{"formula": "HfRh3", "sg": "Pm-3m", "xc": "rSCAN", "DOS within ~0.2 eV of EF [states/eV per atom]": 0.793, "mean Fermi speed [10⁵ m/s]": 4.704}
{"formula": "InNi3", "sg": "Cmmm", "case": "on the lattice of PdNi3", "xc": "PW91", "DOS within ~0.2 eV of EF [states/eV per atom]": 0.999, "spin polarization near the Fermi level [%]": -35.46, "maximum spin magnetic moment on a single atom [μB]": 0.333}
{"formula": "cubic Li2RhIn", "sg": "F-43m", "xc": "DFT (PBE)", "DOS within ~0.2 eV of EF [states/eV per atom]": 0.354, "mean Fermi speed [10⁵ m/s]": 7.617}
{"formula": "AuGaSTe", "sg": "Fmmm", "xc": "DFT (PBEsol)", "DOS within ~0.2 eV of EF [states/eV per atom]": 0.605}
{"formula": "rhombohedral Co4Al3Si", "sg": "R3", "xc": "DFT (PBE)", "DOS within ~0.2 eV of EF [states/eV per atom]": 0.768, "spin polarization near the Fermi level [%]": 0.68, "maximum spin magnetic moment on a single atom [μB]": 0.451}
{"formula": "corundum vanadium sesquioxide", "sg": "R-3c", "case": "+1.5% equibiaxial strain in (0001)", "xc": "DFT (r2SCAN)", "remark": "doubtful", "DOS within ~0.2 eV of EF [states/eV per atom]": 0.591, "spin polarization near the Fermi level [%]": 97.36}
{"formula": "hexagonal Ti2SiGe", "sg": "P-6m2", "case": "-0.8% equibiaxial strain in (0001)", "xc": "optB88-vdW", "remark": "doubtful", "DOS within ~0.2 eV of EF [states/eV per atom]": 0.436}
{"formula": "trigonal GaAlB2N4", "sg": "P3m1", "case": "external pressure of 2 GPa", "xc": "revPBE+D3(BJ)", "DOS within ~0.2 eV of EF [states/eV per atom]": 0.358}
{"formula": "TaWS2Se2", "sg": "P-6m2", "case": "at 2 GPa", "xc": "PBE+D3(BJ)", "DOS within ~0.2 eV of EF [states/eV per atom]": 0.465}
{"formula": "trigonal WTiSSe3", "sg": "P3m1", "case": "under biaxial strain of -4.5% in the (0001) plane, other dimensions fixed", "xc": "DFT (LDA)", "DOS within ~0.2 eV of EF [states/eV per atom]": 0.321}
{"formula": "trigonal vanadium diselenide", "sg": "P-3m1", "xc": "DFT (LDA)", "remark": "not the ground state", "DOS within ~0.2 eV of EF [states/eV per atom]": 0.745, "mean Fermi speed [10⁵ m/s]": 3.293, "maximum spin magnetic moment on a single atom [μB]": 0.002}
{"formula": "D019 MoIr3", "xc": "AM05", "remark": "doubtful", "DOS within ~0.2 eV of EF [states/eV per atom]": 0.688}